cubic CuY3O6 (space group Ia-3, cubic) by r²SCAN → net magnetization 0.00 Bohr magnetons per atom
beta-tungsten diphosphide by r²SCAN → net magnetization 0.00 Bohr magnetons per atom
cubic Be3ZnSe4 (space group P-43m, cubic) by HSE → net magnetization 0.00 Bohr magnetons per atom
cubic AgRhY4 (space group F-43m, cubic) by r2SCAN+rVV10 → net magnetization 0.00 Bohr magnetons per atom
orthorhombic AlRh2 (space group Pnma, orthorhombic) by r²SCAN → net magnetization 0.00 Bohr magnetons per atom
monoclinic ordered BeSiAs1.5P0.5 (space group C2, monoclinic) by HSE → net magnetization 0.00 Bohr magnetons per atom
tetragonal Bi2Ag2Ca (space group P4/nmm, tetragonal) by r²SCAN → net magnetization 0.00 Bohr magnetons per atom
rhombohedral SnBi2Te4 (space group R-3m, rhombohedral) by HSE06+D3 → net magnetization 0.00 Bohr magnetons per atom
orthorhombic NbCu2CsTe4 (space group Pna21, orthorhombic) by r2SCAN+rVV10 → net magnetization 0.00 Bohr magnetons per atom
orthorhombic Pd8MgSb2 (space group Immm, orthorhombic) by r²SCAN → net magnetization 0.00 Bohr magnetons per atom
rhombohedral ordered NiSn0.9375Si0.0625O3 (space group R3, rhombohedral) by r2SCAN+U → net magnetization 0.00 Bohr magnetons per atom
cubic Al26GaP27 (space group F-43m, cubic) by B3LYP → net magnetization 0.00 Bohr magnetons per atom
Hg4CdSe5 (space group I-4m2) by r²SCAN → net magnetization 0.00 Bohr magnetons per atom
rhombohedral Bi2Pb2Ba (space group R-3m, rhombohedral) by r²SCAN → net magnetization 0.00 Bohr magnetons per atom
monoclinic ordered CuAlTe0.5S1.5 (space group C2, monoclinic) by HSE → net magnetization 0.00 Bohr magnetons per atom
monoclinic VMg2N3 (space group C2/c, monoclinic) by r²SCAN → net magnetization 0.00 Bohr magnetons per atom
orthorhombic Dy2SbSe (space group Pmmn, orthorhombic) by r2SCAN+rVV10 (remark: 4f moments left out) → net magnetization 0.00 Bohr magnetons per atom
CaCu2Ga3 (space group P6/mmm) by r²SCAN → net magnetization 0.00 Bohr magnetons per atom
orthorhombic Zr5BN4 (space group Cmcm, orthorhombic) by r²SCAN → net magnetization 0.00 Bohr magnetons per atom
Ag4SnSe5 (space group P21/c) by r2SCAN+rVV10 → net magnetization 0.00 Bohr magnetons per atom
cubic CuNiSc4 (space group F-43m, cubic) by r²SCAN → net magnetization 0.00 Bohr magnetons per atom
monoclinic Nb4Ru2PdTe12 (space group C2/m, monoclinic) by r2SCAN+rVV10 → net magnetization 0.00 Bohr magnetons per atom
tetragonal SnMgAg2Te4 (space group I-4, tetragonal) by r²SCAN → net magnetization 0.00 Bohr magnetons per atom
orthorhombic Bi2Sc3Se (space group Fddd, orthorhombic) by r2SCAN+rVV10 → net magnetization 0.00 Bohr magnetons per atom
tetragonal BiGa2La5 (space group I4/mcm, tetragonal) by r2SCAN+rVV10 → net magnetization 0.11 Bohr magnetons per atom
orthorhombic Ru5Sc6 (space group Immm, orthorhombic) by r²SCAN → net magnetization 0.00 Bohr magnetons per atom
monoclinic ULu2O6 (space group P2/c, monoclinic) by r²SCAN → net magnetization 0.00 Bohr magnetons per atom
orthorhombic lead aluminate (space group Ama2, orthorhombic) by HSE → net magnetization 0.00 Bohr magnetons per atom
Ag2MgSiTe4 (space group I-4) by HSE → net magnetization 0.00 Bohr magnetons per atom
triclinic W5VY36O72 (space group P-1, triclinic) by r²SCAN (remark: the magnetic order is undecided) → net magnetization 0.01 Bohr magnetons per atom
orthorhombic Sn3In2Ba3 (space group Cmcm, orthorhombic) by r2SCAN+rVV10 → net magnetization 0.00 Bohr magnetons per atom
orthorhombic Cu2Ti (space group Cmcm, orthorhombic) by r²SCAN → net magnetization 0.00 Bohr magnetons per atom